Calculated properties

solid Zr(C6H7N2)2(NMe2)2 (C6H7N2 has SMILES CN=c1cccc[n-]1), molecular crystal, space group Fdd2, 2 formula units per primitive cell, hypothetical packing copied from the Ti analogue by rev-vdW-DF2 -> mean distance between bonded zirconium and nitrogen atoms 2.225 angstrom, minimum intermolecular C–H distance 2.69 angstrom, shortest H···H contact between neighboring molecules 2.16 angstrom, minimum intermolecular N–H distance 2.83 angstrom